At the DFT-r2SCAN level, Pd2AuBi (Fm-3m) shows a shear modulus of 22 GPa and a Young's modulus of 63 GPa.